{"formula": "Ca1 Cu1 Ge1 Si2 Sr1", "sg": "No. 69", "case": "(001) slab, terminated by half a plane of Ca over Ge", "xc": "r²SCAN", "electron work function [eV]": 2.76}
{"formula": "As1 Mn1 Ni1", "sg": "No. 189", "case": "(0001) slab, terminated by Ni3As2 over Mn3As", "xc": "r²SCAN", "electron work function [eV]": 5.12}
{"formula": "antiperovskite Sr3PbO", "sg": "No. 221", "case": "(111) slab, terminated by O over Sr3Pb", "xc": "r²SCAN+rVV10", "electron work function [eV]": 3.65}
{"formula": "C3 Hf2 Nb2", "sg": "No. 12", "case": "(20-1) slab, terminated by Hf over C", "xc": "r²SCAN", "electron work function [eV]": 3.76}
{"formula": "antiperovskite La3AlN", "case": "(100) slab, terminated by La2N over LaAl", "xc": "r²SCAN+rVV10", "electron work function [eV]": 2.79}
{"formula": "Si4 Zr5", "sg": "No. 92", "case": "(001) slab, terminated by half a plane of Zr over Zr and Si", "xc": "r²SCAN", "electron work function [eV]": 3.63}
{"formula": "Au2 Te3 Ti1", "sg": "No. 12", "case": "(100) slab, terminated by Au over Te", "xc": "r²SCAN+rVV10", "electron work function [eV]": 4.63}
{"formula": "Mn2CoSn3", "sg": "Cmmm", "case": "(001) surface, ending in 2 Sn over Mn2CoSn", "xc": "r²SCAN", "electron work function [eV]": 4.48}
{"formula": "La6 P2 Sb1 Se3", "sg": "No. 12", "case": "(001) slab, terminated by La over Se", "xc": "r²SCAN+rVV10", "electron work function [eV]": 3.01}
{"formula": "Ba1 O3 V1", "sg": "No. 221", "case": "(111) slab, terminated by half a plane of V over BaO3", "xc": "r²SCAN", "electron work function [eV]": 2.47}
{"formula": "S2 Sc4 Te1", "sg": "No. 63", "case": "(001) slab, terminated by half a plane of ScTe over Sc", "xc": "r²SCAN", "electron work function [eV]": 3.36}
{"formula": "B2 Ba1 Rh2", "sg": "No. 139", "case": "(001) slab, terminated by half a plane of Ba over B", "xc": "r²SCAN", "electron work function [eV]": 2.10}
{"formula": "La2 Pd2 Y3", "sg": "No. 12", "case": "(100) slab, terminated by half a plane of Y over Y and LaPd", "xc": "r²SCAN", "electron work function [eV]": 3.13}
{"formula": "Ba3 Ca1 Zn2", "sg": "No. 99", "case": "(101) slab, terminated by Zn over BaCa", "xc": "r²SCAN", "electron work function [eV]": 3.02}
{"formula": "Au4 Ca3 Sr3", "sg": "No. 38", "case": "(001) slab, terminated by Au over 2 Ca", "xc": "r²SCAN", "electron work function [eV]": 3.02}
{"formula": "C3 Nb1 Ta2", "sg": "No. 71", "case": "(101) slab, terminated by TaC over NbC", "xc": "r²SCAN", "electron work function [eV]": 3.75}